r2SCAN+rVV10 run on perovskite-structured SrTiO3, (001) film at +2% biaxial strain, space group Ima2, pseudocubic axes a ≤ b (remark: not checked against measurements; the cell is polar, so this may be a frozen ferroelectric's response; omits the quantum motion that keeps real SrTiO3 non-polar) finished: ionic polarization from formal charges = 24.1 μC/cm²
r2SCAN+rVV10 run on slab model of the monoclinic HfO2 (010) surface (P21/c, free-standing, 6 cation layers), 1×2 cell, bare (remark: not checked against measurements; the k-mesh can miss a band edge) finished: ionisation energy (mean of both faces) = 8.35 eV, electron affinity (mean of both faces) = 3.96 eV, calculated band gap (counting any surface states) = 4.4 eV
rev-vdW-DF2 with spin-orbit coupling run on 5-monolayer WSe2 film with AbA CaC AbA CaC AbA stacking order, sites lettered from the bottom, anions in capitals (remark: not checked against measurements) finished: valence band maximum relative to the vacuum above (at Γ) = -5.058 eV, share of the valence band maximum on layer 1 from the bottom = 5 %, share of the valence band maximum on layer 2 from the bottom = 25 %, share of the valence band maximum on layer 3 from the bottom = 40 %, share of the valence band maximum on layer 4 from the bottom = 25 %, share of the valence band maximum on layer 5 from the bottom = 5 %
r2SCAN+rVV10 run on tetragonal (P42/nmc) HfO2 with Zr on 75% of the cation sites, with the dopants filling adjacent cation planes in turn, normal to the polar phase's b axis, stress-free, Zr24Hf8O64 cell (remark: not checked against measurements) finished: mean optical permittivity = 5.02
r2SCAN+rVV10//rev-vdW-DF2 run on surface step CH3* + O* → CH2* + OH* on the (211) face of rhodium (remark: not checked against measurements; the slab's lower magnetic state isn't used) finished: reaction energy (each species adsorbed separately) = -0.23 eV
r2SCAN+rVV10 run on B2H6 adsorbate on TiN(111) capped with a saturated NH layer in place of the next N layer, coverage 1.08 per nm², intact (remark: an idealized termination) finished: deformation energy of the surface = 0.03 eV, deformation energy of the adsorbate = 0.00 eV, interaction energy of the deformed adsorbate and surface = -0.33 eV, nonlocal dispersion term of the adsorption energy = -0.20 eV
r2SCAN meta-GGA run on tetragonal Ti2N (P42/mnm), F trapped at a vacancy of Ti, F next to 5 Ti and 2 N (remark: not checked against measurements) finished: binding energy of interstitial F to the vacancy (positive if they attract, without zero-point energy) = 1.30 eV, binding energy of interstitial F to the vacancy (positive if they attract, with zero-point energy) = 1.31 eV
TASK on r2SCAN geometries run on Si3Ge (P-4m2) with Al on 4.17% of the Si sites (1.5×10²¹ cm⁻³), ordered alloy, periodic array of neutral dopants, site beside 2 Si and 2 Ge, at the undoped r2SCAN lattice, site symmetry mm2, no spin-orbit coupling (remark: not checked against measurements; another form is close in energy, and other methods may prefer it) finished: Fermi level below the valence band edge (undoped host with as many holes in jellium) = 0.478 eV
r2SCAN meta-GGA run on In-Ga-Zn oxide (amorphous, 2:1:1 metal atomic ratio), O atom (bonded to 2 In, 1 Ga and 1 Zn at 1.88 to 2.60 Å), defect-free, quenched sample 7 (remark: such values missed their lab check; a learned potential made the glass; the sign means little, as η is near 1) finished: quadrupole coupling C_Q of ¹⁷O = 2.52 MHz, field-gradient asymmetry η = 0.97
B2GP-PLYP-D3(BJ)//ωB97X-D3(BJ) run on Ga–SiH3O bond cleavage in gas-phase Ga(OSiH3) (remark: not checked against measurements) finished: bond dissociation energy at 0 K = 5.15 eV
B2GP-PLYP-D3(BJ)//ωB97X-D3(BJ) run on gas-phase ion-pair formation e⁻ + Mo(NtBu)H2 → MoH2⁻ + NtBu⁺ (rearranged) + e⁻ (remark: not checked against measurements) finished: thermochemical threshold energy at 0 K = 9.87 eV
rev-vdW-DF2 on r2SCAN+rVV10 geometries run on FSG dielectric (SiOF) with [F] = 7 at.% (Si36F8O68), one He atom (remark: not checked against measurements; the glass is a bond-switching model) finished: solution energy at the lowest site (from the free gas, negative if bound, median over 5 cells) = -0.06 eV
HSE06 (partly with r2SCAN force constants) + T-matrix and Boltzmann transport run on zinc blende SiC, Ga_C defect, charge +2, 3 unpaired electrons, no free-carrier scattering, 1e20 defects/cm³ (remark: the same calculation in r2SCAN missed its lab check on dopants that give free carriers; the defect's scattering is probably a little low; leaves out scattering by the defect's spin or reorientation; from a small supercell, whose images affect the defect strongly) finished: mean phonon-defect scattering rate from the force-constant change alone (2 THz) = 0.23 ns⁻¹, mean phonon-defect scattering rate from the force-constant change alone (3 THz) = 1.3 ns⁻¹, mean phonon-defect scattering rate from the force-constant change alone (4 THz) = 4.9 ns⁻¹, mean phonon-defect scattering rate from the force-constant change alone (6 THz) = 150 ns⁻¹, mean phonon-defect scattering rate from the force-constant change alone (8 THz) = 150 ns⁻¹, mean phonon-defect scattering rate from the force-constant change alone (12 THz) = 110 ns⁻¹
GGA-PBEsol run on antipolar orthorhombic (Pbca) ZrO2 doped with 3.12 cat.% Ba, charge-compensated by oxygen vacancies on 1.56% of the O sites, clamped to the polar phase's (111) plane at 0% biaxial strain, in its own lowest orientation, one quasi-random Zr31BaO63 cell (remark: not checked against measurements) finished: shortest edge of the pseudocubic cell = 5.040 Å, middle edge of the pseudocubic cell = 5.106 Å, longest edge of the pseudocubic cell = 5.273 Å
r2SCAN meta-GGA run on low-density a-InGaZnO4 (ρ = 5.53 g/cm³), O atom (bonded to 1 In, 1 Ga and 1 Zn; 2.99 Å from the defect) at an O vacancy (charge 0; the missing O was bonded to 3 In and 1 Ga; nearest metals In at 1.7 Å, Ga at 1.8 Å, In at 2.4 Å, In at 2.6 Å and Zn at 3.3 Å) (remark: not checked against measurements; a learned potential made the glass; with the core hole its sign may differ) finished: initial-state O 1s binding-energy shift (relative to its element's mean in the defect-free film) = -0.62 eV, initial-state O 1s binding-energy shift (relative to the same atom without the defect) = -0.09 eV
RPBE//r2SCAN+rVV10 run on initially clean Ru(0001) after adsorption of 15.9 Br atoms per nm², 0.76 nm² cell (remark: a rebuilt layer, which a real surface needn't reach; r2SCAN+rVV10 missed its lab check on level shifts) finished: work function = 5.93 eV, change in work function from the unmodified surface = 1.13 eV
HSE06 (relaxed in HSE06) run on Cl interstitial in 10:1:1 (In:Ga:Zn) amorphous In-Ga-Zn oxide, at a site where it rests at charge -1 as a chloride ion, with Cl bonded to Ga at 2.30 Å, In at 2.79 Å, In at 2.90 Å, In at 2.93 Å, Fermi level at the conduction band minimum, against ½Cl2 (remark: a learned potential made the glass; not checked against measurements; one site in one model; includes a lasting rearrangement of the glass) finished: formation energy (charge -1) = -0.37 eV
DFT-LDA run on rutile TiO2 with 1 Al for Ti and 1 F for O in 8 formula units, lowest arrangement found, (101) film clamped to the lattice of RuO2, space group P1, the ideal rutile cell's axes, single domain at 0 K and fixed strain (remark: the same calculation in r2SCAN+rVV10 missed its lab check; for one orientation of the dopants; undoped rutile TiO2 comes out much too soft) finished: permittivity between fields of ±1 MV/cm (normal to the film) = 92.9, polarization induced by 1 MV/cm (normal to the film, in the stiffer sense) = 8.03 μC/cm², energy density stored at 1 MV/cm (normal to the film, in the stiffer sense) = 3.95 J/cm³
ωB97M-V//ωB97X-D3(BJ) run on gaseous BH2(NEtMe), name: (ethylmethylamino)borane finished: change in the cation's energy on relaxing from the neutral's geometry = -0.38 eV
ωB97M-V//r2SCAN+rVV10 run on amorphous SiO2 with 4.1 OH per nm², bis(dimethylamino)dimethylsilane adsorbed, 1.45 nm² cell (remark: not checked against measurements; one patch of a glass that a learned potential made; the slab has a lower form) finished: molecular adsorption energy (negative if bound) = -1.21 eV
HSE06+rVV10 on r2SCAN+rVV10 geometries run on Cr single atom on suspended monolayer h-BN with a single V_B defect (remark: the same calculation in r2SCAN+rVV10 missed its lab check) finished: binding energy (at its deepest site, against the free atom, positive if bound) = 9.04 eV, energy relative to the free atom (at the transition state for passing through) = -7.47 eV, energy relative to an adatom on the pristine sheet (at its deepest site) = -8.85 eV, energy relative to an adatom on the pristine sheet (at the transition state for passing through) = -7.28 eV
HSE06 on r2SCAN+rVV10 geometries run on rock salt Al0.67Sc0.33N with O on 12.5% of the anion sites and compensating vacancies on 4.17% of the cation sites, stress-free, one quasi-random Al30Sc16N42O6 cell (remark: the same calculation in r2SCAN+rVV10 missed its lab check) finished: energy relative to the wurtzite phase = 101.2 meV per formula unit
PBE0-D3(BJ)//ωB97X-D3(BJ) run on gas-phase dissociative electron attachment e⁻ + WCl5(NHMe) → WCl5 + NHMe⁻ (remark: not checked against measurements) finished: thermochemical threshold energy at 0 K = 1.92 eV
TASK run on L21 Cu2ScAl (remark: not checked against measurements) finished: ballistic conductance per area (across the (001) plane) = 0.569 ×10¹⁵ S/m², ballistic conductance per area (across the (110) plane) = 0.594 ×10¹⁵ S/m², ballistic conductance per area (across the (111) plane) = 0.635 ×10¹⁵ S/m², ballistic conductance per area (mean over all planes) = 0.604 ×10¹⁵ S/m²